[r²SCAN] Hf1 O2, O PKA, monoclinic baddeleyite structure, axes a < b < c, β = 99°, bonded to 3 Hf, 192-atom cell at 0 K, kicked along [-1 -0.35 0.36], 68° from pointing at a bonded neighbour, on a line that passes 0.8 Å from the Hf atom 3.5 Å ahead, one trajectory after a recoil of 35.7 eV (remark: not checked against measurements): energy stored in the relaxed damage = 5.06 eV
[RPBE on r²SCAN geometries] N4 Si3, N PKA, beta-Si3N4 lattice, 182 atoms, 0 K, site with 3 Si nearest neighbours and on no triad axis, [0.1 -0.05 -0.05 1] knock-on at 38° to an outgoing bond vector, extrapolating to pass 1.1 Å from a Si site after 1.4 Å, single run at recoil energy 20.6 eV (remark: not checked against measurements): energy stored in the relaxed damage = 10.50 eV
[HSE06 on r²SCAN geometries] SiC (F-43m), recoiling C atom, bonded to 4 Si, 184-atom cell at 0 K, kicked along [0.17 -1 0.01], 48° from pointing at a bonded neighbour, on a line that passes 0.7 Å from the C atom 4.3 Å ahead, one trajectory after a recoil of 20.6 eV (remark: not checked against measurements): energy stored in the relaxed damage = 11.48 eV
[PBEsol on r²SCAN geometries] SiO2, recoiling O atom, α-quartz structure, bonded to 2 Si, 180-atom cell at 0 K, kicked along [0.45 0.55 -1 -0.62], 48° from pointing at a bonded neighbour, on a line that passes 0.6 Å from the O atom 4.5 Å ahead, one trajectory after a recoil of 22.6 eV (remark: not checked against measurements): energy stored in the relaxed damage = 7.32 eV
[r²SCAN] SiGe (F-43m), recoiling Si atom, bonded to 4 Ge, 144-atom cell at 0 K, kicked along [-1 -0.72 0.65], 11° from pointing at a bonded neighbour, on a line that passes 0.5 Å from the Ge atom 2.4 Å ahead, one trajectory after a recoil of 20.6 eV (remark: not checked against measurements): energy stored in the relaxed damage = 6.91 eV
[PBEsol on r²SCAN geometries] MgO (Fm-3m), recoiling Mg atom, bonded to 6 O, 184-atom cell at 0 K, kicked about 3° off [211], 37° from pointing at a bonded neighbour, on a line that passes 1.1 Å from the O atom 3.5 Å ahead, one trajectory after a recoil of 56.3 eV (remark: not checked against measurements): energy stored in the relaxed damage = 9.31 eV
[r²SCAN molecular dynamics] Ge (Fd-3m), Ge PKA, 144-atom cell, T = 0 K, struck atom bound to 4 Ge atoms, initial momentum tilted about 3° from [-1-1-1] and 69° from the direction of a bonding partner, Ge atom 4.2 Å forward along the recoil axis at a lateral offset of 2.1 Å (remark: not checked against measurements): energy stored in the relaxed damage (after a recoil of 9.95 eV) = 6.01 eV
[RPBE on r²SCAN geometries] Al2 O3, Al PKA, corundum structure, PKA coordinated by 6 O, 190-atom supercell at 0 K, recoil direction [0.57 0.43 -1 -0.31], 3° from the direction to a bonded neighbor, impact parameter 0.1 Å with the O atom 1.9 Å ahead, single trajectory, PKA energy 39.1 eV (remark: not checked against measurements): energy stored in the relaxed damage = 10.90 eV
[r²SCAN molecular dynamics] Al1 N1 (P63mc), Al PKA, wurtzite structure, bonded to 4 N, 192-atom cell at 0 K, kicked along [0.78 0.11 -0.89 -1], 52° from pointing at a bonded neighbour, on a line that passes 1.0 Å from the Al atom 4.2 Å ahead (remark: not checked against measurements): energy stored in the relaxed damage (after a recoil of 42.8 eV) = 11.44 eV